Formula; Space group; Theory; Result
MgMn4Cr2O12; C2; r2SCAN+U+rVV10 shifted to the HSE06 gap; "refractive index at 589 nm (perpendicular to the ab plane) 2.14; refractive index at 589 nm (along b) 2.61; refractive index at 589 nm (along a) 2.62"
C10H9N3O3; P-1; r2SCAN+rVV10 shifted to the HSE06 gap; "refractive index at 589 nm (at 36° from c) 1.53; refractive index at 589 nm (at 29° from a) 1.93; refractive index at 589 nm (at 31° from b) 2.20"